DFT results

PBEsol predicts that CsSnI2Br perovskite (P4/mmm) (uniaxial strain ε = +1% along [100]) has a volume of 44.3 Å³/atom.
PBEsol gives Ti8CN3 (P2/m) a volume of 12.2 Å³/atom.
PBE predicts that TaRuN2 (P-6) has a volume of 11.1 Å³/atom.
PET-OMAD-S (machine-learned potential) gives Nb2CSi (Pmmn) (pressurized to 12 GPa) a volume of 13.1 Å³/atom.
PET-OMat-S (machine-learned potential) predicts that PdNiSi2 (P21/m) has a volume of 13.6 Å³/atom.
PET-OMat-S (machine-learned potential) gives ordered In0.5Al0.5P0.5As0.5 (R3m) (biaxially strained by +2% in the (0001) plane) a volume of 25.6 Å³/atom.
PET-OMAD-S (machine-learned potential) predicts that Be2Hf2AlSb (P-6m2) (biaxially strained by -1.6% in the (0001) plane) has a volume of 15.9 Å³/atom.
r2SCAN predicts that CsNaMgSe2 (P-4m2) has a volume of 32.5 Å³/atom.
PBEsol gives Ge2Sb2Te5 (Cm) (uniaxial strain ε = -1.2% along [010]) a volume of 29.5 Å³/atom.
rigid-ion Morse (force field) gives Ba3Ti2SnO9 (P4/mmm) (+2.4% biaxial strain in the (100) plane) a volume of 13.6 Å³/atom.
optB88-vdW gives ordered Sn0.25Ge0.75Te (R3m) a volume of 31.4 Å³/atom.
revPBE gives AuInPtSn (F-43m) a volume of 20.6 Å³/atom.